* Al–acac bond scission in Al(acac)(CH₃)* yielding Al(CH₃)* + acac* on Al-terminated Ni₂Al₃(10-11), acac: acetylacetonate: harmonic transition-state theory on RPBE//rev-vdW-DF2 (remark: the barrier may be too low, as DFT didn't follow the whole path; DFT didn't follow the whole path) log10 of the forward rate constant in s⁻¹ at 200 °C 4.7, log10 of the forward rate constant in s⁻¹ at 300 °C 6.2, log10 of the forward rate constant in s⁻¹ at 400 °C 7.4, log10 of the site-normalized backward rate constant in s⁻¹ at unit coverages, 300 °C 6.9
* gaseous PH(NEt2)2, name: bis(diethylamino)phosphine: r2SCAN-D4//ωB97X-D3(BJ) (remark: not checked against measurements) ionisation energy (vertical) 7.30 eV, AIE 6.75 eV
* 4H-silicon carbide, B–Ga complex (B_{Si}–Ga_{Si}), 4H polytype, charge -1, spin 1/2, on the hexagonal site of Si and the hexagonal site of Si, about C1 symmetry, nucleus: Si with 4 C at 1.88 to 1.90 Å, 1.89 Å from the atom with the most spin: r2SCAN on HSE06 geometries spin density integrated over the atom's Voronoi cell 0.002 electrons
* amorphous indium gallium oxide with an atomic In:Ga ratio of 2:1, In atom (bonded to 6 O; 3.41 Å from the defect) at interstitial H (charge +1; as a hydroxyl; nearest metals In at 2.5 Å, In at 2.6 Å, In at 2.7 Å, In at 2.7 Å and Ga at 3.2 Å): LAK on r2SCAN geometries (remark: such values missed their lab check, which had only other elements; a learned potential made the glass) quadrupole coupling constant C_Q of ¹¹⁵In 308 MHz